Calculated properties

TiRuTe [F-43m, #216] | DFT (r2SCAN) | theoretical band gap 1.0 eV
Ir$_{2}$Te [P6$_{3}$/mmc, #194] | hybrid DFT (HSE06) | theoretical band gap 0.0 eV
ordered GaTe0.25Se0.25S0.5 [Cm, #8], (100) in-plane biaxial strain of +1% | HSEsol | theoretical band gap 1.4 eV
In5GaP5As [P3m1] | DFT-PBEsol (remark: doubtful: the gap is so narrow that the bands may be crossed or inverted) | theoretical band gap 0.1 eV
hexagonal gadolinium oxide, +1.12% shear, axes [1-100] and [0001] | DD-r2SCANH (remark: doubtful: the k-points may have missed a band edge, or a crossing of bands) | theoretical band gap 6.1 eV [measured: unstrained Gd2O3 (Ia-3): band gap 5.2 eV]
CdHg4Te5 [Imm2] | hybrid DFT (HSE06) | theoretical band gap 0.2 eV [measured: Hg0.8Cd0.2Te (alloy, F-43m): band gap 0.16 eV (298 K, optical absorption)]
InGaSSe [Pmn2$_{1}$, #31] | hybrid DFT (HSE06) | theoretical band gap 1.9 eV
MgPb$_{2}$I$_{6}$ [C2/m, #12] | HSE12s | theoretical band gap 3.1 eV
Pb$_{3}$CdSnS$_{5}$ [R3m, #160] | LC-ωPBE | theoretical band gap 4.5 eV
BAl$_{3}$SbAs$_{3}$ [P3m1, #156] | hybrid DFT (HSE06) | theoretical band gap 0.0 eV
CdMg$_{3}$Se$_{2}$STe [Cm, #8] | hybrid DFT (HSE06) | theoretical band gap 2.5 eV
AgInSnTe$_{2}$Se$_{2}$ [P1, #1] | M06-HF | theoretical band gap 6.0 eV
KNaGe$_{2}$H$_{6}$ [Pm, #6] | RS-DDH | theoretical band gap 3.8 eV
Ta2B [R3m] | hybrid DFT (HSE06) | theoretical band gap 0.0 eV [measured: Ta2B (C16 (Al2Cu type), I4/mcm): band gap 0 eV (a metal, no gap)]
Rb2RuClBr5 [I4mm], on the lattice of Cs2RuClBr5 | DFT-PBEsol | theoretical band gap 0.0 eV
Cd$_{3}$SeTe$_{2}$ [Imm2, #44] | MS2 | theoretical band gap 0.8 eV
copper gallium oxide (CuGaO$_{2}$) [C2/m, #12] | DFT-PBEsol | theoretical band gap 0.9 eV [measured: CuGaO2 (delafossite): optical gap 3.6 eV (direct absorption edge)]
Sc$_{2}$Ru$_{3}$In [Cmmm, #65] | OFR2 | theoretical band gap 0.0 eV
Li$_{3}$POSe$_{3}$ [Cm, #8] | DFT-PBEsol | theoretical band gap 2.1 eV
β′-molybdenum trioxide, -2% (001) biaxial strain | DD-r2SCANH | theoretical band gap 3.1 eV [measured: unstrained MoO3 (α, orthorhombic): band gap 3.0 eV (bulk, approximate value)]
Ti3InN [Cmmm] | PBEsol+DMFT | theoretical band gap 0.0 eV
ZrMoGe$_{2}$Sb$_{2}$ [P4mm, #99] | HISS | theoretical band gap 0.0 eV
Ag$_{3}$AuTeSe [Cm, #8] | HSE06+D3(BJ) | theoretical band gap 0.9 eV
ScPtBi [F-43m, #216] | hybrid DFT (HSE06) | theoretical band gap 0.0 eV
K$_{2}$TlInCl$_{8}$ [I-4, #82] | DD-r2SCANH | theoretical band gap 5.9 eV
Fe$_{2}$CoSn$_{3}$ [Cmmm, #65] | LDA (VWN) | theoretical band gap 0.0 eV
AlSbO3 [R3m] | PBE0 | theoretical band gap 5.0 eV
Ca$_{4}$TeSeF$_{4}$ [Cmmm, #65], +3% biaxial strain in (001), no Poisson relaxation | DFT (r2SCAN) | theoretical band gap 2.5 eV
Mg2TeSe [P4/nmm], 2 + 2 superlattice | WC | theoretical band gap 0.9 eV
K$_{2}$MgCl$_{2}$I$_{2}$ [I4/mmm, #139] | DFT (r2SCAN) | theoretical band gap 4.4 eV
half-Heusler TiIrAs, -1% (001) biaxial strain | TASK | theoretical band gap 1.3 eV
CdZnSeTe [I2$_{1}$2$_{1}$2$_{1}$, #24], under 6 GPa pressure | MS0 | theoretical band gap 1.2 eV